{"compound": "diamond (C)", "system": "substitutional Zn, q = +1, 3 unpaired spins, without phonon-carrier scattering", "method": "r²SCAN + T-matrix and Boltzmann transport", "remark": "this method missed its lab check on dopants that give free carriers; leaves out scattering by the defect's spin or reorientation", "defect density required to reduce the lattice thermal conductivity by 10% at 300 K [cm^-3]": 1.6e+18, "defect density required to reduce the lattice thermal conductivity by 50% at 300 K [cm^-3]": 2.4e+19}
{"compound": "diamond-cubic Ge", "space_group": "Fd-3m", "system": "interstitial H, charge -1, no free-carrier scattering", "method": "PBEsol (partly with r²SCAN force constants) + T-matrix and Boltzmann transport", "remark": "the same calculation in r2SCAN missed its lab check on dopants that give free carriers; from a small supercell, whose images affect the defect strongly; the host's gap nearly or wholly closes in this functional; sensitive to a small gap between the defect's levels", "defect density required to reduce the lattice thermal conductivity by 10% at 300 K [cm^-3]": 2.4e+19, "defect density required to reduce the lattice thermal conductivity by 50% at 300 K [cm^-3]": 4.8e+20}
{"compound": "zinc-blende GeSi", "space_group": "F-43m", "system": "Bi substituting for Ge, ordered structure, +1 charge state, electron-phonon scattering neglected", "method": "HSE06 (partly with r²SCAN force constants) + T-matrix and Boltzmann transport", "remark": "the same calculation in r2SCAN missed its lab check on dopants that give free carriers; the real, disordered material conducts heat much less well", "defect density required to reduce the lattice thermal conductivity by 10% at 300 K [cm^-3]": 1.1e+18, "defect density required to reduce the lattice thermal conductivity by 50% at 300 K [cm^-3]": 3.4e+19}
{"compound": "β-SiC", "system": "B substituting for Si, charge state -1, free-carrier scattering neglected", "method": "PBEsol (partly with r²SCAN force constants) + T-matrix and Boltzmann transport", "remark": "the same calculation in r2SCAN missed its lab check on dopants that give free carriers; the defect's scattering is probably a little low", "defect density required to reduce the lattice thermal conductivity by 10% at 300 K [cm^-3]": 4.2e+19, "defect density required to reduce the lattice thermal conductivity by 50% at 300 K [cm^-3]": 8.3e+20}
{"compound": "MgO", "space_group": "Fm-3m", "system": "Ni on Mg's site, neutral, 2 unpaired electrons", "method": "PBEsol (partly with r²SCAN force constants) + T-matrix and Boltzmann transport", "remark": "the same calculation in r2SCAN missed its lab check; leaves out scattering by the defect's spin or reorientation", "defect density required to reduce the lattice thermal conductivity by 10% at 300 K [cm^-3]": 5.3e+19}
{"compound": "alpha-Al2O3", "space_group": "R-3c", "system": "Ni on Al's site, charge +1, no free-carrier scattering, averaged over directions", "method": "HSE06 (partly with r²SCAN force constants) + T-matrix and Boltzmann transport", "remark": "the same calculation in r2SCAN missed its lab check on dopants that give free carriers; the defect's scattering is probably a little low", "defect density required to reduce the lattice thermal conductivity by 10% at 300 K [cm^-3]": 1.2e+20}
{"compound": "GaAs", "system": "Zn substituting for Ga, charge state -1, free-carrier scattering neglected", "method": "HSE06 (partly with r²SCAN force constants) + T-matrix and Boltzmann transport", "remark": "the same calculation in r2SCAN missed its lab check on dopants that give free carriers; the defect's scattering is probably a little low; the change in the bonds probably reaches beyond the atoms calculated", "defect density required to reduce the lattice thermal conductivity by 10% at 300 K [cm^-3]": 8.2e+19}
{"compound": "monoclinic Ga2O3", "system": "P substituting for O, 3-coordinated O site shared by two Ga tetrahedra, net charge -1, phosphorus shifted off the lattice site, phonon–carrier scattering omitted, orientation-averaged", "method": "PBEsol (partly with r²SCAN force constants) + T-matrix and Boltzmann transport", "remark": "the same calculation in r2SCAN missed its lab check on dopants that give free carriers; the defect's scattering is probably a little low", "defect density required to reduce the lattice thermal conductivity by 10% at 300 K [cm^-3]": 3.4e+19, "defect density required to reduce the lattice thermal conductivity by 50% at 300 K [cm^-3]": 5.5e+20}
{"compound": "cubic BN", "space_group": "F-43m", "system": "Zn substituting for B, charge state -1, free-carrier scattering neglected", "method": "r²SCAN + T-matrix and Boltzmann transport", "remark": "this method missed its lab check on dopants that give free carriers; the defect's scattering is probably a little low", "defect density required to reduce the lattice thermal conductivity by 10% at 300 K [cm^-3]": 3.6e+18, "defect density required to reduce the lattice thermal conductivity by 50% at 300 K [cm^-3]": 6.7e+19}
{"compound": "rhombohedral ZnInGaO4", "space_group": "R3m", "system": "W substituting for Ga, ordered cell, q = +3, no phonon-electron scattering, isotropic average", "method": "PBEsol (partly with r²SCAN force constants) + T-matrix and Boltzmann transport", "remark": "the same calculation in r2SCAN missed its lab check on dopants that give free carriers; the defect's scattering is probably a little low; the real, disordered material conducts heat much less well", "defect density required to reduce the lattice thermal conductivity by 10% at 300 K [cm^-3]": 2.2e+19, "defect density required to reduce the lattice thermal conductivity by 50% at 300 K [cm^-3]": 3.9e+20}
{"compound": "beta-Si3N4", "system": "C substituting for N, N 2c site on the threefold axis, -1 charge state, free-carrier scattering neglected, directionally averaged", "method": "PBEsol (partly with r²SCAN force constants) + T-matrix and Boltzmann transport", "remark": "the same calculation in r2SCAN missed its lab check on dopants that give free carriers; the defect's scattering is probably a little low; the change in the bonds probably reaches beyond the atoms calculated; this method makes the pure crystal's conductivity far too high; a defect's relative effect may be much too large", "defect density required to reduce the lattice thermal conductivity by 10% at 300 K [cm^-3]": 7.4e+19}
{"compound": "zinc-blende InP", "space_group": "F-43m", "system": "Sc on In's site, neutral", "method": "r²SCAN + T-matrix and Boltzmann transport", "remark": "this method missed its lab check", "defect density required to reduce the lattice thermal conductivity by 10% at 300 K [cm^-3]": 5.1e+18, "defect density required to reduce the lattice thermal conductivity by 50% at 300 K [cm^-3]": 6.8e+19}
{"compound": "AlN", "system": "Hf substituting for Al, +1 charge state, excluding phonon scattering by free carriers, isotropic average", "method": "r²SCAN + T-matrix and Boltzmann transport", "remark": "this method missed its lab check on dopants that give free carriers; the defect's scattering is probably a little low", "defect density required to reduce the lattice thermal conductivity by 10% at 300 K [cm^-3]": 1.4e+18, "defect density required to reduce the lattice thermal conductivity by 50% at 300 K [cm^-3]": 3.6e+19}
{"compound": "cubic BAs", "system": "Sb substituting for B, charge state +2, free-carrier scattering neglected", "method": "r²SCAN + T-matrix and Boltzmann transport", "remark": "this method missed its lab check on dopants that give free carriers", "defect density required to reduce the lattice thermal conductivity by 10% at 300 K [cm^-3]": 4.8e+17, "defect density required to reduce the lattice thermal conductivity by 50% at 300 K [cm^-3]": 5.4e+18}
{"compound": "m-HfO2", "system": "S substituting for O, 3-fold coordinated O site, q = 0, S off-center after relaxation, orientational average", "method": "PBEsol (partly with r²SCAN force constants) + T-matrix and Boltzmann transport", "remark": "the same calculation in r2SCAN missed its lab check; the host's anharmonic force constants fit less well than usual", "defect density required to reduce the lattice thermal conductivity by 10% at 300 K [cm^-3]": 6.2e+19}
{"compound": "AlSb", "system": "C substituting for Sb, charge state -1, free-carrier scattering neglected", "method": "HSE06 (partly with r²SCAN force constants) + T-matrix and Boltzmann transport", "remark": "the same calculation in r2SCAN missed its lab check on dopants that give free carriers; the defect's scattering is probably a little low", "defect density required to reduce the lattice thermal conductivity by 10% at 300 K [cm^-3]": 2.5e+18, "defect density required to reduce the lattice thermal conductivity by 50% at 300 K [cm^-3]": 4.7e+19}